First-principles data

tetragonal WSnCdO$_6$ (space group P4$_2$nm, tetragonal), neutral vacancy on the cadmium sublattice, 36-atom supercell, elemental reference states / DFT-PBEsol / E$_{form}$ 5.0 eV
KSr2BiO5 (space group Immm) / DFT-PBEsol / theoretical electronic band gap 1.3 eV